Q: What does r2SCAN+rVV10 give for 2H-WS2 (P63/mmc) with Sb on 6.25% of the S sites (2.3×10²¹ cm⁻³) (bulk layered crystal, periodic array of neutral dopants, at the undoped r2SCAN+rVV10 lattice, site symmetry 3m) (remark: not checked against measurements)?
A: The mean radius R_1 of the first coordination shell of Sb is 2.752 Å, the Sb off-center displacement is 0.39 Å, the total spin moment per impurity is 0.56 Bohr magnetons and the average first-shell distance around the replaced atom in the undoped lattice is 2.409 Å.